Computed values

AlN(0001) with adsorbed H, neutral Sc atom on Al's site, 0.75 ML H coverage, 1.00 nm² surface cell | RPBE//r2SCAN+rVV10 (remark: r2SCAN+rVV10 missed its lab check; includes a rearrangement of the surface) | energy change on moving the solute from the fifth atomic layer to a covered top-layer site (negative if favourable) -1.12 eV | energy change on moving the solute from the fifth atomic layer to a threefold top-layer site (negative if favourable) -1.12 eV | segregation energy E_seg in the third atomic layer relative to the fifth (negative if favourable) 0.09 eV